DFT results

Within r2SCAN meta-GGA, orthorhombic MgScGaS₄ (Imma, orthorhombic) is found to have a m_h* (harmonic average over directions) of 0.566 m_e. LiSbTe2 (R-3m) was studied in PET-OMat-S (machine-learned potential), where its softest optical mode frequency at q = 0 (negative if unstable) equals 37.19 1/cm. tetragonal BeHg₂MgTe₄ (I4̄, tetragonal) was studied in MACE-MPA-0 (machine-learned potential), where its C44 equals 22.78 GPa, its Poisson's ratio (Hill) equals 0.320, its longitudinal acoustic velocity (polycrystalline average) equals 3.156 km s⁻¹, its polycrystalline transverse sound velocity equals 1.626 km s⁻¹ and its θ_D from the mean sound velocity equals 169.9 K. Within optB88-vdW, rhombohedral CuSnS₃ (R3̄, rhombohedral) is found to have a computed E_gap of 0.0 eV. HfAuAl (F-43m) was studied in DD-r²SCANH, where its computed E_g^dir equals 1.175 eV. cubic Ti₆PdPt (Pm3̄, cubic) ((110) in-plane biaxial strain of +1.5%) was studied in HSE06 hybrid DFT, where its density of electronic states g(E) within roughly 0.2 eV on either side of the Fermi level equals 0.826 states/eV per atom, its strain energy equals 4.075 meV/atom and its direction-averaged in-plane stress σ_ip (positive for tension) equals 2.639 GPa. Within DFT-LDA, tetragonal Li₂HgSiSe₄ (I4̄, tetragonal) is found to have an enthalpy of formation of -0.7 eV/atom. tetragonal La₅YAu₄In₂ (I4mm, tetragonal) (using the La₅YAu₄Ag₂ cell parameters) was studied in HSE06 hybrid DFT, where its computed E_gap equals 0.0 eV.